{"formula": "monoclinic Ga2Al5As7", "sg": "Cm, No. 8", "case": "neutral native As interstitial (As_{i}), cell size N_atoms = 42", "xc": "PBEsol", "calculated widest gap in the density of states around EF [eV]": 0.309, "calculated highest occupied to lowest unoccupied eigenvalue gap [eV]": 0.309}
{"formula": "monoclinic WB", "sg": "C2/c, No. 15", "case": "S-on-B substitution (S_{B}), 1 out of 14", "xc": "HSE06", "substitution energy E_sub [eV]": 4.46}
{"formula": "cubic perovskite SrFeO3", "case": "Ir-on-Sr substitution (Ir_{Sr}), 1 out of 8", "xc": "r2SCAN", "ΔV_atom/V_atom [%]": 2.443}
{"formula": "TiTaNbRu3", "sg": "P4mm", "case": "neutral Ta-on-Ru antisite (next to 4 Nb, 5 Ru and 4 Ta), 24-atom cell", "xc": "HSE06", "N(E) within ~0.4 eV of EF [states/eV per atom]": 0.485}
{"formula": "FePt4Pd", "sg": "P4/mmm", "case": "(110) surface, 3.9 Å film", "xc": "PBEsol+DMFT", "maximum long-time d-shell magnetic moment in the paramagnetic phase [Bohr magnetons]": 2.902, "largest instantaneous d-electron local moment [Bohr magnetons]": 3.036}
{"formula": "orthorhombic FeTi2O5", "sg": "Cmcm, No. 63", "case": "neutral vacant O site (Va_{O}) (next to 2 Fe and 2 Ti), cell size N_atoms = 48", "xc": "r2SCAN", "net spin magnetisation per cell [Bohr magnetons]": 22, "maximum spin magnetic moment on a single atom [Bohr magnetons]": 3.550}
{"formula": "cubic Nb15Rh", "sg": "Pm-3m, No. 221", "case": "Ta-on-Nb substitution (Ta_{Nb}) (site 4 of 4), 1 out of 30", "xc": "PBEsol", "N(E) within ~0.4 eV of EF [states/eV per atom]": 1.118}
{"formula": "tetragonal Tl2MnSiSe4", "sg": "I-42m, No. 121", "xc": "r2SCAN+rVV10", "remark": "not the ground state", "net spin moment [μ_B/atom]": 0.62}
{"formula": "TiAg2Al9", "sg": "P4/mmm", "case": "neutral Al vacancy (site 1 of 4), 48-atom cell, from the pure elements", "xc": "PBEsol", "defect formation energy [eV]": 0.86}
{"formula": "orthorhombic Y2Co2Ga", "sg": "Cmmm, No. 65", "xc": "PBEsol", "longitudinal sound velocity vl (polycrystalline) [km/s]": 4.661, "vt (polycrystal) [km/s]": 2.466, "Debye temperature derived from elastic moduli [K]": 311.5}
{"formula": "NbPt2", "sg": "Immm", "xc": "HSE06", "remark": "doubtful: it includes the strain energy of another functional's geometry", "E_f [eV atom⁻¹]": -0.86}
{"formula": "orthorhombic HgZn2S3", "sg": "Imm2, No. 44", "case": "(1 0 0) slab, 5.8-Å-thick slab", "xc": "N12-SX", "calculated bandgap [eV]": 2.86}
{"formula": "3C-GaP", "case": "Bi-on-P substitution (Bi_{P}), 12.5% Bi substitution", "xc": "LDA", "calculated widest gap in the density of states around EF [eV]": 0.436, "calculated highest occupied to lowest unoccupied eigenvalue gap [eV]": 0.436, "measured": "undoped GaP (zincblende, F-43m): band gap 2.25 eV (300 K)"}
{"formula": "orthorhombic Y3Cu2", "sg": "Cmmm, No. 65", "case": "(1 1 0) slab, 4.2-Å-thick slab", "xc": "mBEEF", "workfunction [eV]": 3.07}
{"formula": "trigonal Mg3Y3Pt2Al", "sg": "P31m, No. 157", "case": "neutral vacant Pt site (Va_{Pt}), cell size N_atoms = 54", "xc": "HSE06", "N(E) within ~0.4 eV of EF [states/eV per atom]": 0.585}
{"formula": "hexagonal Sc2GeTe", "sg": "P63/mmc, No. 194", "case": "P-on-Ge substitution (P_{Ge}), 1 out of 8", "xc": "PET-MAD-S 1.6 (machine-learned potential)", "substitution energy E_sub [eV]": -1.83}
{"formula": "tetragonal Rh4PdGa5", "sg": "P4/mmm, No. 123", "case": "(1 1 0) slab, 8.4-Å-thick slab", "xc": "PBEsol", "surface energy σ [J m⁻²]": 1.42}
{"formula": "InSb-IV", "sg": "Cmcm, No. 63", "case": "Ti-on-In substitution (Ti_{In}) (site 1 of 2), 1 out of 12", "xc": "PBEsol", "substitution energy E_sub [eV]": 0.17}
{"formula": "tetragonal LaCo2SiP", "sg": "I4mm, No. 107", "xc": "optB88-vdW", "N(E) within ~0.4 eV of EF [states/eV per atom]": 0.716, "spin polarization ratio near the Fermi energy [%]": 16.87, "maximum spin magnetic moment on a single atom [Bohr magnetons]": 0.554}
{"formula": "orthorhombic LuSBr", "sg": "Pmmn, No. 59", "case": "Se-on-S substitution (Se_{S}), 1 out of 8", "xc": "HSE06+D3(BJ)", "remark": "doubtful: it includes the strain energy of another functional's geometry", "substitution energy E_sub [eV]": 0.58}
{"formula": "monoclinic TiTa2W2Mo4", "sg": "C2/m, No. 12", "xc": "r2SCAN+SOC", "N(E) within ~0.2 eV of EF [states/eV per atom]": 0.547}
{"formula": "hexagonal HfTiSn", "sg": "P-62m, No. 189", "xc": "r2SCAN+SOC", "cell volume per atom [Å3/atom]": 20.4}
{"formula": "FeCo4Al5", "sg": "P4/mmm", "xc": "SevenNet-0 (machine-learned potential)", "Hill-averaged shear modulus GH [GPa]": 81.65, "aggregate Young's modulus Y (VRH) [GPa]": 214.0, "elastic stiffness c11 [GPa]": 253.9, "elastic stiffness c12 [GPa]": 156.5, "elastic stiffness c13 [GPa]": 153.3, "elastic stiffness c33 [GPa]": 260.4}
{"formula": "hexagonal Ta4ZnGaC2", "sg": "P-6m2, No. 187", "case": "Cd-on-Ga substitution (Cd_{Ga}), 1 out of 4", "xc": "TM", "N(E) within ~0.4 eV of EF [states/eV per atom]": 0.350}